Computed values

formula; space group; case; method; cohesive energy [eV per atom]; experiment
CrAs; Pnma; -; r2SCAN+rVV10; 3.81; -
rocksalt sodium bromide; -; on the r2SCAN+rVV10 structure; AFQMC; 3.10; cohesive energy = 2.95 eV per atom
CuAl2-type dimanganese boride; -; on the r2SCAN structure; RPA; 3.80; -
Na2Ti2Sb2O; I4/mmm; -; r2SCAN+rVV10; 4.20; -
CsYHgSe3; Cmcm; -; r²SCAN; 3.60; -
cubic Laves phase ScCo2; -; -; r²SCAN; 4.75; -
half-Heusler ZrCoSb; F-43m; -; r2SCAN+rVV10; 5.37; -
gamma-silver(I) tungstate; Fd-3m; -; r2SCAN+rVV10; 5.13; -
Na2W2O7; Cmce; -; r²SCAN; 5.79; -
β-sodium disulfide; -; on the r2SCAN structure; RPA; 2.95; -
double perovskite Sr2YbNbO6; -; -; r²SCAN; 6.20; -
Li2TiGeO5; P4/nmm; -; r²SCAN; 5.41; -
Sn4As3; R-3m; -; r²SCAN; 3.15; -
rocksalt silver chloride; Fm-3m; on the r2SCAN structure; AFQMC; 2.79; cohesive energy = 545 kJ/mol (heats of formation)
L12 Mn3Ir; Pm-3m; on the r2SCAN structure; RPA; 4.00; -
aluminum; -; -; r²SCAN; 3.59; cohesive energy = 330 kJ/mol, or 3.42 eV per atom
strontium selenate; P2_1/c; -; r²SCAN; 4.45; -
RbAuI3; C2/m; -; r²SCAN; 2.36; -
orthorhombic SZO; Pnma; -; r²SCAN; 6.79; -
nickel orthotellurate; R3; -; r2SCAN+rVV10; 4.66; -
kieserite-type FeSO4·H2O; -; -; r2SCAN+rVV10; 4.38; -
B2 ScRu; Pm-3m; -; r²SCAN; 5.71; -
gadolinium hexaboride; Pm-3m; -; r2SCAN+rVV10; 6.51; -
rhombohedral bismuth triiodide; -; -; r²SCAN; 2.04; cohesive energy = 1.62 eV per atom (heats of formation)
orthorhombic dimolybdenum carbide; -; -; r2SCAN+rVV10; 6.72; Mo2C (β, hexagonal, P63/mmc): cohesive energy = 7.18 eV per atom (atomization energy from thermochemical data at 298 K)
B2 ScRh; Pm-3m; -; r2SCAN+rVV10; 6.08; -
rock-salt YbSe; Fm-3m; -; r²SCAN; 4.56; -
lanthanum copper oxytelluride; P4/nmm; -; r²SCAN; 5.32; -
CsSbS2; P2_1/c; -; r²SCAN; 3.16; -
Ba2YTaO6; Fm-3m; -; r2SCAN+rVV10; 6.97; -
nickel monoboride; Cmcm; -; r²SCAN; 5.64; -
Mn5Si3O12; Ia-3d; -; r2SCAN+rVV10; 5.78; -